- In3AlN4 [#38], neutral O_i center, vs. pure elements, 32 atoms/cell: r²SCAN E_f -0.48 eV
- TaSnSSe3 [#156], Bi_S center, on 1 of 4 sublattice sites: r²SCAN N(E) within ~0.4 eV of EF 0.303 states/eV per atom
- YSc4In3N8 [#6]: DD-r2SCANH calculated largest gap near EF 2.354 eV, calculated HOMO-LUMO energy gap ΔEHL 2.354 eV
- Ag5Cu3 [C2/m], (100) surface, 9.0 Å film: LDA workfunction 4.51 eV
- Cu2HgGeSTe3 [Cm], (010) surface, 8.5 Å film: HSE06 calculated energy gap 1.53 eV
- TiPo [#194], Hf_Ti center, 25% Hf substitution: PBEsol+SOC N(E) within ~0.4 eV of EF 0.745 states/eV per atom
- Ca3Mg2Au3 [#162], neutral Ca_Au center, vs. pure elements, 48 atoms/cell: PET-OMAD-S (machine-learned potential) E_f 2.31 eV
- WMo2Se3Te3, free-standing 2D crystal: PBEsol (remark: doubtful) ionization potential 4.90 eV
- TaCu2 [#191], (11-20) slab, 10.5 Å thick layer: vdW-DF3-opt1 N(E) within ~0.2 eV of EF 0.770 states/eV per atom
- WPt2, (010) film, about 8 Å thick, with Pd for the outermost Pt: PBEsol avg. NN distance rNN 2.693 angstrom, separation of the outermost nuclei along the surface normal 5.849 angstrom, minimum distance d_min from a substitution site to any atom in the rest of the slab 2.719 angstrom
- Cd5ZnTe6 [#157], (10-10) slab, 13.6 Å thick layer: MACE-MPA-0 (machine-learned potential) E_surf 0.15 J m-2
- Pd6SnTe2 [#189], (10-10) slab, 12.9 Å thick layer: PBEsol avg. NN distance rNN 2.655 angstrom, slab thickness d between the centres of the outermost atoms 10.88 angstrom, smallest interatomic separation 2.584 angstrom
- copper(II) metavanadate (CuV2O6) [#2]: PBEsol+DMFT largest screened d-shell local moment in the paramagnetic phase 0.776 μ_B, maximum instantaneous local moment of a d shell 1.452 μ_B
- CaTiSb2 [R-3m], Hf substituting for Ti, 25% Hf: HSE06 N(E) within ~0.4 eV of EF 0.229 states/eV per atom
- La2Nb2O5S2 [#139], N_O center (4-fold site), 10% N substitution: WC N(E) within ~0.4 eV of EF 0.324 states/eV per atom
- Sc2PdCu2 [#139], (110) slab, 11.6 Å thick layer: HSE06 workfunction 3.75 eV
- Ti2Bi [#139], Pb_Bi center, on 1 of 10 sublattice sites: MS1 (remark: doubtful: it includes the strain energy of another functional's geometry) substitution energy 0.32 eV
- Sr2MnO3Cl [P4/nmm], (100) surface, 9.6 Å film: HSE06 (remark: doubtful) electron affinity (EA) 3.22 eV
- Ca2NH [R-3m], (11-20) surface, 7.1 Å film: r²SCAN calculated energy gap 1.54 eV
- CdSbAsO5 [#2]: HSE06 median photon energy of the optical transitions 8.843 eV
- MgCdZn2O4 [#82], neutral Zn_Cd center, vs. pure elements, 32 atoms/cell: MS0 (remark: doubtful: it includes the strain energy of another functional's geometry) E_f -0.88 eV
- ScInW2O8 [P-3m1]: SCAN (remark: doubtful: it includes the strain energy of another functional's geometry) ΔEf -2.44 eV per atom
- CaRhSn2 [#63], (001) slab, 7.5 Å thick layer: r²SCAN avg. NN distance rNN 2.713 angstrom, slab thickness d between the centres of the outermost atoms 6.545 angstrom, smallest interatomic separation 2.623 angstrom
- Pd5SnTe2, neutral Te-on-Pd antisite (12-fold site) in a sheet, 32-atom cell: SOGGA workfunction 4.29 eV